First-principles data

Crystal, Space group, System, Method, Result
hexagonal Na₄HgAs₂, P6₃/mmc, -, r2SCAN+rVV10, calculated density 3.79 g/cm^3; decomposition energy (negative if stable) 10 meV per atom; atomization energy per atom 2.11 eV atom⁻¹
monoclinic Fe₂O(PO₄), C2/c, -, r2SCAN+U, calculated minimum vertical gap between the valence and conduction bands 0.60 eV
tetragonal Os₈In₂P, P4/mmm, -, r²SCAN, calculated Eg 0.0 eV
tetragonal RbCo₂As₂, I4/mmm, -, r²SCAN, formation enthalpy -0.4 eV atom⁻¹
Sc5Pt3, P63/mcm, -, r²SCAN, mean atomic volume 19 A^3/atom
TlVO3, Pbcm, -, r2SCAN+rVV10, mean atomic volume 16 A^3/atom
HfNb2N2, R-3m, -, PBE, mean atomic volume 13 A^3/atom
TlBiF4, I41/amd, -, r²SCAN, mean atomic volume 17 A^3/atom
ScTi2Cu2P4, P-3m1, no spin, r²SCAN, formation enthalpy -1.0 eV atom⁻¹
tetragonal Ta₅Ir₄Pd, P4/mmm, -, r²SCAN, calculated Eg 0.0 eV
CoCO3, R-3c, -, r2SCAN+U+rVV10, magnetic moment 0.0 μB/atom
α-bismuth monoiodide, C2/m, -, r2SCAN+rVV10, calculated density 6.93 g/cm^3; decomposition energy (negative if stable) 13 meV per atom; atomization energy per atom 2.33 eV atom⁻¹
monoclinic Gd₂NI₃, C2/m, -, r2SCAN+rVV10, formation enthalpy -1.7 eV atom⁻¹
Ge2SiO6, C2, -, r2SCAN+rVV10, G 32 GPa; Young's modulus E 79 GPa
cubic K2LiAlF6, Fm-3m, gap: HSE06, "the Bethe-Salpeter equation (on r2SCAN's bands, from HSE06's gap)", "E_opt (lowest bright exciton, band gap from HSE06) 8.88 eV"
cubic CsTiBr₃, Pm3̄m, -, r2SCAN+rVV10, formation enthalpy -1.6 eV atom⁻¹
hexagonal KCrBr₂F₂, P6̄2m, -, r2SCAN+U, magnetic moment 0.0 μB/atom
rhombohedral KTl₂GaF₆, R3̄, -, PBEsol, calculated Eg 4.4 eV
trigonal Hg₃GeO₂F₆, P3̄m1, -, HSE06, calculated minimum vertical gap between the valence and conduction bands 3.70 eV
DyB3O6, R-3, -, r2SCAN+rVV10, calculated density 4.34 g/cm^3; decomposition energy (negative if stable) 141 meV per atom
monoclinic Li₂Pd₃O₇, C2/m, -, DD-r2SCANH with spin-orbit coupling, calculated Eg 2.6 eV
Li2Co2(SO4)3, Fmm2, element: Li, r2SCAN+U, "average binding energy of the Li atoms 5.14 eV atom⁻¹; average voltage for full Li extraction 5.14 V; volume expansion on Li insertion, relative to the empty host -0.2 %; decomposition energy after full lithium extraction (negative if stable) 44 meV per atom; mean Li extraction potential from full to zero Li content 5.14 V"
CsTl2LuF6, R3, -, r²SCAN, mean atomic volume 21 A^3/atom
GaAlB2O6, C2/c, -, r²SCAN, magnetic moment 0.0 μB/atom